Simulation summary

With DFT-LDA, we obtain for a V(Ge) (q = 0) center (site 13 of 13) in Ge₁₃Sn (#160) (Sn-rich limit, 42-atom supercell) (remark: doubtful: it includes the strain energy of another functional's geometry) a formation energy of 1.17 eV. Calculations on NaSbS₂ (sodium antimony disulfide) (#12) with PBEsol+D3 (remark: doubtful) yield a hole effective mass (harmonic mean over directions) of 0.755 m0. Calculations on Tb substituting for Y in Y2ScGa9 (P4/mmm) (1 in 4) with DFT (PBEsol) yield an energy of substitution of -0.12 eV. With v2-sregTM, we obtain for a Cr(Al) center in FeAl (iron monoaluminide) (#221) (on 1 of 16 sublattice sites) (remark: doubtful) a M_tot per cell of 8.81 μ_B. With DFT (PBEsol), we obtain for CGe₄Si₅ (#8) a D(E) averaged from about 0.4 eV below to about 0.4 eV above E_F of 0.071 states/eV per atom. With HSE06+D3(BJ), we obtain for a Hᵢ (q = 0) center in Mo₃Se₈Ti (#187) (36-site supercell, all Δμ = 0 relative to the elemental phases) (remark: doubtful: it includes the strain energy of another functional's geometry) a formation energy of 0.15 eV. Calculations on an Ag(Ta) center in TaSi₂ (tantalum disilicide) (#151) (on 1 of 9 sublattice sites) with r2SCAN meta-GGA yield a lattice parameter a of 4.766 Å, a c-axis lattice parameter of 6.644 Å, an average of the 10 shortest interatomic distances from the doping site of 2.763 Å and a change in average atomic volume of 0.808 %. With r2SCAN+SOC, we obtain for Ca₅LaN₄(100) (#12) (7.6 Å thick layer) a D(E) averaged from about 0.2 eV below to about 0.2 eV above E_F of 0.488 states/eV per atom. With optB88-vdW, we obtain for a two-dimensional crystal of Ca₂I₆Mn (#148) (2-layer slab) a largest local magnetic moment (spin contribution) of 4.588 μ_B. Calculations on a Ge(Si) center in Al₆CoSi₂ (#157) (on 1 of 12 sublattice sites) with rMS-RPBEl (remark: doubtful: it includes the strain energy of another functional's geometry) yield an energy of substitution of -0.11 eV. Calculations on N₂NbY(100) (#62) (14.0 Å thick layer) with vdW-DF3-opt2 yield a D(E) averaged from about 0.2 eV below to about 0.2 eV above E_F of 0.352 states/eV per atom. With PET-OMAD-S (machine-learned potential), we obtain for Cu₄GaPd₇ (#164) a frequency of the lowest Γ-point optical mode (negative values denote imaginary frequencies) of 58.26 cm^-1. Calculations on BaLiP(112̄0) (#187) (8.7 Å thick layer) with r2SCAN meta-GGA yield a conduction band minimum below the vacuum level of 1.80 eV. With DFT-LDA, we obtain for the (100) surface of LaNiGeN (P4/nmm) (3.8 Å film) an E_vac − E_F of 3.24 eV. With DFT (PBEsol), we obtain for an I(Se) center (site 5 of 5) in Hg₆SSe₅ (#1) (on 1 of 10 sublattice sites) an energy of substitution of -0.04 eV. With rVV10, we obtain for Ru substituting for S (site 2 of 3) in HfS3 (P21/m) (16.7% Ru) (remark: doubtful: the moment doesn't fit the electron count, so bands are partly filled on this k-mesh) a M_tot per cell of 0.914 μ_B and a largest local magnetic moment (spin contribution) of 0.618 μ_B.